First-principles data

Formula & Symmetry & Theory & Mean interatomic distance between scandium and its 4 nearest neighbouring atoms [Å] & Mean interatomic distance between aluminum and its 4 nearest neighbouring atoms [Å] \\
\hline
ZnScAlSnN4 & #6 & PBEsol & 2.091 & 1.928 \\